Calculated properties

* an adlayer of Al(CH3) on Al-terminated Ni2Al3(10-11), 1.21 nm² cell: r2SCAN+rVV10//rev-vdW-DF2 (remark: not checked against measurements) integral formation energy per adsorbate at 10.8 nm⁻², Al(s)/CH4(g)/H2(g) references 0.45 eV